DFT results

Formula & Space group & System & Theory & Result \\
\hline
CuScAsCl & R3m & - & r²SCAN & magnetization M 0.15 μB per atom \\
(010)-oriented SnGeSeTe surface & #8 & d_slab = 6.3 Å & PET-OMat-S (machine-learned potential) & surface energy 0.30 J/m2 \\